Calculated properties

When an O atom (bonded to 3 In and 1 Ga; 2.96 Å from the defect) at interstitial H (charge -1; as H on metal; nearest metals Zn at 1.7 Å, In at 1.8 Å, Ga at 3.0 Å, Zn at 3.0 Å and Ga at 3.5 Å) in melt-quenched amorphous InGaZnO4 (quench rate 270 K/ps) is calculated with HSE06 on r²SCAN geometries (remark: such values missed their lab check; a learned potential made the glass; usually not the lowest form at this charge), the C_Q (e²qQ/h) of ¹⁷O is -2.53 MHz.